Calculated properties

Within r2SCAN+rVV10, SrCuScTe3 in Cmcm is found to have a volume of 27.5 Å³/atom.